Computed values

formula, symmetry, system, experiment, theory, remark, E_vac − E_CBM [eV]
Cu2WP2Cl2, -, sheet, -, r2SCAN+rVV10, doubtful, 3.69
hafnon (HfSiO4), -, "(110) surface plane, 9.4 Å film", -, HSE06@PBE, -, 2.99
(11-20) GaAl3As3Bi surface, R3m, 10.3 Å film, -, HSE06, -, 4.10
CdSe, -, "(110) film, about 9 Å thick, with Te for the outermost Se", -, LDA, -, 4.40
quartz (SiO2), P3121, "(0001) surface plane, 10.9 Å film", SiO2 (amorphous): electron affinity 0.9 eV (298 K), HSE06@PBE, -, 4.18
MgSiO3, C2/m, "(100) surface, 6.3 Å film", -, LAK, -, 2.67
(010) Sc2In2AlN5 surface, Imm2, 4.5 Å film, -, PBEsol, -, 3.26
Zn2SeTe, P3m1, "(11-20) surface, 4.2 Å film", -, PBEsol+D3(BJ), -, 3.11
(010) Bi2Sb2Se3Te3 surface, Cm, 8.4 Å film, -, PBE, -, 4.07
Ga6Se3Te2S, -, sheet, -, SCAN, doubtful, 3.70
cuprite (Cu2O), -, "(111) surface plane, 9.8 Å film", "Cu2O (cuprite, Pn-3m): electron affinity 3.1 eV (300 K, approximate value)", PBEsol, -, 4.29
(0001) phenacite-type Ge3N4 surface, -, 7.7 Å film, -, PBEsol, -, 5.24
PbSiCS, R3m, "sheet, 2 layers", -, revPBE+D3(BJ)+SOC, doubtful, 3.70
MgTiO3, -, "(0001) film, about 9 Å thick", -, LAK, -, 1.91
(11-20) AlGaP2 surface, P3m1, 3.9 Å film, -, PBEsol, -, 3.73
α-NaVO3, C2/c, "(001) surface, 8.4 Å film", -, LDA, -, 3.92
(100) SnGeO4 surface, Cmmm, 6.5 Å film, -, PBE, -, 7.35
Na2Te, Fm-3m, "(110) surface, 12.9 Å film", -, LDA, -, 3.02
(11-20) CdZnO2 surface, R3m, 8.4 Å film, -, PBEsol, -, 4.96
InGaPSb, P3m1, "(11-20) surface, 8.4 Å film", -, PBE, -, 3.85
pyrite-type RuS2, Pa-3, "(001) surface, 11.2 Å film", -, HSE06, -, 3.81
(100) PbGeSSe surface, Pmn21, 8.1 Å film, -, revTPSS, -, 3.66
(100) HfZrO4 surface, Pmmn, 5.4 Å film, -, r2SCAN+D3(BJ), -, 1.88
β-Si3N4, P63/m, "(0001) surface, 4.4 Å film", Si3N4 (amorphous): electron affinity 2 eV, PBE+D3(BJ), -, 4.41
As2Si3O9, P63/m, "sheet, 2 layers", -, PBE+D3(BJ), -, 1.50
(11-20) HgZnS2 surface, P3m1, 3.9 Å film, -, HSE06@PBE, -, 3.56
(001) Na3PSe4 surface, P-421c, 11.2 Å film, -, PBE0@PBE, -, 3.28
(11-20) CdHgSe2 surface, P3m1, 8.8 Å film, -, PBE, -, 4.60
(110) zinc-blende ScN surface, -, 8.6 Å film, -, PBE, -, 2.16
(110) zinc-blende AlP surface, F-43m, 7.7 Å film, -, PBEsol+D3(BJ), -, 4.67
GaTe, R3m, "sheet, 1 layer", -, r2SCAN+D3(BJ), -, 3.68
diamond-cubic Ge, Fd-3m, "(001) surface, 5.7 Å film, hydrogen-capped", -, LDA, -, 2.80